Computed values

compound; symmetry; theory; result
tetragonal La2Au4Ga3Si; P-4m2, no. 115; DFT-r2SCAN; states at the Fermi level 0.46 per eV per atom
MgCuAu2; P4/mmm; DFT-r2SCAN; "unscreened plasma energy of free electrons 8.48 eV; least unscreened plasma energy over polarisations 7.78 eV; plasmonic quality −ε1/ε2 at 633 nm 1.5; sunlight absorbed by an opaque piece 20 %; daylight through a 10 nm film 35 %; width of hyperbolic range 0.00 eV"
monoclinic BaSc2Si3O10; P2_1/m, no. 11; DFT-r2SCAN; "field gradient Vzz (Ba) 12.8 ×10²¹ V/m²; field gradient's asymmetry (Ba) 0.06; quadrupole coupling size (Ba) 73.2 MHz; highest NQR line (Ba) 36.6 MHz; field gradient Vzz (Sc) 2.69 ×10²¹ V/m²; field gradient's asymmetry (Sc) 0.89"
AlS; C2/m; r2SCAN+SOC; "valence spin splitting 0.00 meV; valence spin splitting coefficient α 0.00 eV Å; conduction spin splitting 0.00 meV; conduction spin splitting coefficient α 0.00 eV Å"